ZrO2:Al (Pca2₁, 6.25% cation-site substitution, 1.56% of O sites vacant for charge balance), (111) epitaxial film, biaxial strain of +2%, alloy modelled by one Zr30Al2O63 SQS, spatially uniform switching via a tetragonal structure / r2SCAN+rVV10 (remark: not checked against measurements; the polar phase is strongly distorted; the tetragonal structure is distorted; the reversed state isn't stable) / E_b to reach the tetragonal phase: 20.1 meV per formula unit